Calculated properties

At the r²SCAN, from the Fermi surface level, the tantalum selenide Ta2Se3 (P21/m) shows a ⟨ħω_p⟩ of 2.03 eV. At the r²SCAN, from the Fermi surface level, Ba3Ga3Si (Imm2) shows a ⟨ħω_p⟩ of 1.60 eV. According to r²SCAN, from the Fermi surface, Ca5Sn3H (I4/mcm) has a ⟨ħω_p⟩ of 1.59 eV. At the r²SCAN, from the Fermi surface level, CsCl-type ScCu shows a ⟨ħω_p⟩ of 5.60 eV. At the r²SCAN+rVV10, from the Fermi surface level, CaPt3Ge (P4mm) shows a ⟨ħω_p⟩ of 4.54 eV. According to r²SCAN, from the Fermi surface, the magnesium indium oxide MgIn5O8 (F-43m) has a ⟨ħω_p⟩ of 2.89 eV. At the r²SCAN, from the Fermi surface level, Hf2NiN (Cmcm) shows a ⟨ħω_p⟩ of 3.94 eV. At the r²SCAN, from the Fermi surface level, intermetallic Sr3Sn4 (Cmcm) shows a ⟨ħω_p⟩ of 2.24 eV.